Computed values

r²SCAN+U run on orthorhombic Na2SrVO(PO4)2 (#62) finished: effective density of states for holes at T = 300 K = 7.8e+20 cm^-3, E(VB) − E(VB−1) in the spin channel of the valence-band maximum = 0.00 eV, energy distance to the opposite-spin VBM = 1.05 eV